Computed values

According to PBEsol ΔSCF on r2SCAN+rVV10 geometries, a C atom (bonded to H and 2 O, and to O of the surface) of intact adsorbed HCOOH on bare, unpassivated (001) surface of the monoclinic polymorph of HfO$_2$ (coverage 0.95 per nm²) (remark: its lab check passed, but had no case like this; the surface is metastable, as it has a lower form; at best metastable, as a reacted form is lower; a bond of the surface opens) has a C 1s core-level binding energy (CLBE, from the surface's pre-adsorption vacuum level, aligned to one measured peak) of 295.06 eV.
At the HSE06 ΔSCF on r2SCAN+rVV10 geometries level, a C atom (in C7H9O3Ru; bonded to H, 2 C and Ru; one of 2 alike) of the adsorbed product of the step O-Ru(EtCp)* + O3 → O-Ru(EtCpO3)* (earlier: Ru(EtCp)(dmpd) binds at O-H and loses dmpd as Hdmpd; dmpd = 2,4-dimethylpentadienyl) on α-cristobalite SiO$_2$(101) with 4.9 Q³ silanols/nm² (coverage 0.61 per nm²) (remark: its lab check passed, but had no case like this; the product may have lower forms) shows a C 1s core-level binding energy (CLBE, from the surface's pre-adsorption vacuum level, aligned to one measured peak) of 290.32 eV.